| compound | symmetry | system | theory | result |
|---|---|---|---|---|
| potassium lithium lead oxide KLiPbO2 | #12 | - | HSE06 | calculated electronic band gap of a single layer 3.70 eV |
| PtN2S2 | C2/m | Si on N's site | r2SCAN+rVV10 with HSE06 band edges | zero-phonon line for hole capture in charge state -1 2.12 eV; structural relaxation energy after a defect of charge -1 captures a hole 0.35 eV; ⟨ħω⟩ (h⁺ capture, initial q = -1) 34 meV; Huang–Rhys factor (lower bound) for hole capture in the -1 charge state 10.4; classical nonradiative hole-trapping barrier (defect charge -1 before capture) 2.20 eV; PL peak position for radiative hole capture by the -1 charge state 1.76 eV |